Calculated properties

trigonal MgGeZnSe₃ (space group P3m1), at 0.5 GPa by DFT-HSE06 -> computed smallest direct gap 1.567 eV
orthorhombic AgCNSe (space group Pnnm), -2.4% (010) biaxial strain by WC -> computed smallest direct gap 2.154 eV